First-principles data

* Ag2AuSn4 (space group C2/m): hybrid DFT (HSE06) electronic density of states near the Fermi level (within about 0.2 eV) 0.369 states/eV per atom
* Ba3Ga2Ge2 (space group Immm), +2.4% biaxial strain in the (001) plane, other dimensions held: DFT (r2SCAN) average nearest-neighbour interatomic distance 2.981 angstrom, minimum distance from Ge to its nearest neighbors 2.634 angstrom, largest Ge–ligand distance in the first coordination shell 2.634 angstrom
* SrCaTiO4 (space group Cmcm): rigid-ion Morse (force field) volume per atom 13.1 Å3/atom
* FeIn5 (space group I4/mcm): DFT (r2SCAN) C13 34.09 GPa, C33 97.21 GPa, C44 19.05 GPa, highest spin magnetic moment among all atomic sites 2.702 Bohr magnetons, Poisson's ratio νH in the Hill approximation 0.306, longitudinal sound speed in the polycrystalline material 3.230 km s⁻¹
* CoPd2 (space group Immm), +2.25% biaxial strain parallel to (001): DFT (PBEsol) largest Co–ligand distance in the first coordination shell 2.740 angstrom, ε⊥ (normal to the (001) plane) -1.884 %
* Mg3Sn3Se2Te4 (space group C2/m): PET-MAD-S 1.6 (machine-learned potential) GH 22.32 GPa, VRH-averaged elastic modulus E 56.06 GPa, Poisson's ratio νH in the Hill approximation 0.256, longitudinal sound speed in the polycrystalline material 3.536 km s⁻¹, transverse sound velocity vt of the polycrystalline aggregate 2.025 km s⁻¹, Debye temperature derived from elastic moduli 220.8 K
* Ag2PdAl3 (space group P3m1): r²SCAN-L theoretical VBM–CBM gap 0.00 eV
* C3H5AuFN (space group P21/m): rVV10 hole effective mass mh* harmonically averaged over directions 2.185 mₑ
* Ni3Sn2Bi (space group Cmcm): hybrid DFT (HSE06) electronic density of states near the Fermi level (within about 0.4 eV) 0.355 states/eV per atom
* Sn2GeC5 (space group Amm2): DFT (r2SCAN) density 6.254 g cm⁻³, average nearest-neighbour interatomic distance 1.838 angstrom, unit cell dimension a 3.271 angstrom, cell parameter along the b axis 6.406 angstrom, lattice constant c 9.380 angstrom, mean C-site bond distance (CN = 4) 1.960 angstrom
* niobium digermanide (space group I4/mmm), +1.5% biaxial strain parallel to (001): HISS theoretical VBM–CBM gap 0.00 eV; vs experiment: unstrained NbGe2 (phase not stated): band gap 0 eV (metallic, no gap)
* CaHfPb2O6 (space group F-43m): mBJ average electron effective mass 0.40 mₑ
* ScAuLiAl (space group F-43m): DFT (PBEsol) B0 99 GPa
* VTe (space group Cmcm), -2% biaxial strain in the (001) plane: hybrid DFT (HSE06) highest spin magnetic moment among all atomic sites 2.472 Bohr magnetons
* In3Al5N7P (space group P3m1): DFT (r2SCAN) electronic density of states near the Fermi level (within about 0.4 eV) 0.115 states/eV per atom
* CoGaGe (space group P4/nmm), -1.2% biaxial strain parallel to (001): DFT (PBEsol) electronic density of states near the Fermi level (within about 0.2 eV) 0.435 states/eV per atom, spin polarization P close to the Fermi level 25.71 %, highest spin magnetic moment among all atomic sites 0.450 Bohr magnetons, MAE per atom (> 0 for easy axis) 0.016 meV per atom, magnetocrystalline anisotropy constant K (K > 0 for an easy axis) 0.184 MJ/m³, orbital moment of the most magnetic element 0.025 Bohr magnetons